Computed values

According to PBEsol on r2SCAN+rVV10 geometries, perovskite SrTiO3 with 2 Na substituting for Sr and 1 O vacancy per 8 formula units (lowest-energy configuration found, zero stress, space group P1, pseudocubic axes with a ≤ b ≤ c) (remark: not checked against measurements; its symmetry isn't settled) has an average titanium Born charge along a of 7.08 e, an average Ti Born charge Z* parallel to b of 6.98 e, a Born effective charge along c averaged over all Ti ions of 6.29 e, an average oxygen Born charge along a of -3.21 e, an average O Born charge Z* parallel to b of -3.16 e and a Born effective charge along c averaged over all O ions of -2.97 e.
According to PBEsol on r2SCAN+rVV10 geometries, anatase TiO2 co-doped with 1 Zn substituting for Ti and 2 interstitial H per 16 formula units (minimum-energy configuration among those examined, symmetry P1, at zero applied stress, ideal anatase axes ordered a ≤ b) (remark: not checked against measurements) has an average titanium Born charge along a of 6.37 e, an average Ti Born charge Z* parallel to b of 6.38 e, a Born effective charge along c averaged over all Ti ions of 5.45 e, an average zinc Born charge along a of 2.52 e, an average Zn Born charge Z* parallel to b of 2.54 e and a Born effective charge along c averaged over all Zn ions of 2.84 e.
At the PBEsol on r2SCAN+rVV10 geometries level, perovskite BaTiO3 with 2 In substituting for Ti and 1 O vacancy per 8 formula units (lowest-energy configuration found, zero stress, space group P1, pseudocubic axes with a ≤ b ≤ c) (remark: not checked against measurements) shows an average titanium Born charge along a of 5.69 e, an average Ti Born charge Z* parallel to b of 5.70 e, a Born effective charge along c averaged over all Ti ions of 5.03 e, an average oxygen Born charge along a of -2.79 e, an average O Born charge Z* parallel to b of -2.79 e and a Born effective charge along c averaged over all O ions of -2.67 e.
According to PBEsol on r2SCAN+rVV10 geometries, (Ga, Sb) co-doped anatase TiO2 (1 Ga_Ti + 1 Sb_Ti in 16 f.u.) (most favorable arrangement found, cell and ions relaxed, space group Pm, axes referred to ideal anatase, a ≤ b) (remark: not checked against measurements) has an average titanium Born charge along a of 6.32 e, an average Ti Born charge Z* parallel to b of 6.28 e, a Born effective charge along c averaged over all Ti ions of 5.57 e, an average antimony Born charge along a of 5.75 e, an average Sb Born charge Z* parallel to b of 5.87 e and a Born effective charge along c averaged over all Sb ions of 5.09 e.
According to PBEsol on r2SCAN+rVV10 geometries, (Y, P) co-doped anatase TiO2 (1 Y_Ti + 1 P_Ti in 16 f.u.) (most favorable arrangement found, cell and ions relaxed, space group Pm, axes referred to ideal anatase, a ≤ b) (remark: not checked against measurements) has an average titanium Born charge along a of 6.78 e, an average Ti Born charge Z* parallel to b of 5.84 e, a Born effective charge along c averaged over all Ti ions of 5.24 e, an average yttrium Born charge along a of 3.42 e, an average Y Born charge Z* parallel to b of 4.60 e and a Born effective charge along c averaged over all Y ions of 4.91 e.